Calculated properties

Ru(0001) surface covered by a quarter monolayer of oxygen on hcp sites in a (2×2) pattern, reaction MoF6 → MoF5* + F*, 10 Pa gas pressure, 1.01 nm² cell by transition-state theory on optB88-vdW//r2SCAN+rVV10 (remark: r2SCAN+rVV10 missed its lab check on sticking probabilities; a structure isn't fully relaxed; the product can fall back, so it assumes a further step that takes 1 s) → log10 of the net rate per site in s⁻¹ at 150 °C, ignoring competing reactions 4.2, log10 of the net rate per site in s⁻¹ at 250 °C, ignoring competing reactions 3.0, log10 of the net rate per site in s⁻¹ at 350 °C, ignoring competing reactions 0.6, log10 of the net rate per site in s⁻¹ at 450 °C, ignoring competing reactions -1.1
Y₂Rh₃Ge (No. 166) by r2SCAN+SOC (remark: not checked against measurements) → electron-phonon coupling strength λ 0.465, transport e-ph coupling strength in the a direction, λtr,a 0.442, transport electron-phonon coupling constant λtr along c 0.479, logarithmically averaged phonon energy ħω_log 13.4 meV